crystal  symmetry  case  theory  remark  result
Cd<sub>2</sub>Se<sub>2</sub>SnTe  No. 164  (11-20) face, 8.3 Å film  LDA  doubtful  DOS within ~0.2 eV of E<sub>F</sub> 0.094 states/eV per atom
rutile CrO2  P42/mnm  (100) surface, 6.6 Å film  GGA-PBEsol  -  DOS within ~0.2 eV of E<sub>F</sub> 0.412 states/eV per atom; spin polarisation near the Fermi level 99.64 %; maximum atom-resolved spin moment 2.319 Bohr magnetons
titanium monosulfide  -  (11-20) slab, about 8 Å thick, with O for the outermost S  GGA-PBE  doubtful  DOS within ~0.2 eV of E<sub>F</sub> 0.479 states/eV per atom
Ge<sub>2</sub>Si  No. 139  -  r²SCAN  doubtful: the k-mesh, or the interpolation on it, may be too coarse  DOS within ~0.2 eV of E<sub>F</sub> 0.408 states/eV per atom; mean carrier speed at the Fermi energy 11.84 10⁵ m/s
AgMg  No. 166  (11-20) face, 8.9 Å film  LDA  -  DOS within ~0.2 eV of E<sub>F</sub> 0.368 states/eV per atom
CoNiSi<sub>2</sub>  No. 31  (100) face, 4.7 Å film  GGA-PBE  -  DOS within ~0.2 eV of E<sub>F</sub> 0.598 states/eV per atom
CoPdNi  P3m1  -  GGA-PBE  -  DOS within ~0.2 eV of E<sub>F</sub> 1.191 states/eV per atom; mean carrier speed at the Fermi energy 3.081 10⁵ m/s; spin polarisation near the Fermi level -71.64 %; maximum atom-resolved spin moment 1.814 Bohr magnetons
MgTi  No. 221  (110) face, 9.4 Å film  r²SCAN  -  DOS within ~0.2 eV of E<sub>F</sub> 1.308 states/eV per atom
ordered W<sub>0.5</sub>Mo<sub>0.5</sub>Si<sub>2</sub>  No. 12  (100) face, 11.7 Å film  LDA  -  DOS within ~0.2 eV of E<sub>F</sub> 0.408 states/eV per atom
IrNiGe2  Pmn21  (100) surface, 3.6 Å film  GGA-PBE  -  DOS within ~0.2 eV of E<sub>F</sub> 0.743 states/eV per atom
BaPtSi  -  (001) slab, about 10 Å thick (on the ordered crystal's own axes), with Ge for the outermost Pt  GGA-PBEsol  -  DOS within ~0.2 eV of E<sub>F</sub> 0.502 states/eV per atom
W  Im-3m  -  PW91  -  DOS within ~0.2 eV of E<sub>F</sub> 0.458 states/eV per atom; mean carrier speed at the Fermi energy 8.113 10⁵ m/s
CNZr<sub>3</sub>  -  (0001) slab, about 10 Å thick, with O for the outermost C  GGA-PBE  -  DOS within ~0.2 eV of E<sub>F</sub> 0.795 states/eV per atom
ordered Hf<sub>0.5</sub>Zr<sub>0.5</sub>N  No. 123  (110) face, 9.0 Å film  LDA  -  DOS within ~0.2 eV of E<sub>F</sub> 0.408 states/eV per atom
LaScTe  -  (100) film, about 9 Å thick (on the ordered crystal's own axes)  GGA-PBE  -  DOS within ~0.2 eV of E<sub>F</sub> 1.147 states/eV per atom
NbWMo  Fmm2  (100) surface, 4.8 Å film  GGA-PBE  -  DOS within ~0.2 eV of E<sub>F</sub> 1.446 states/eV per atom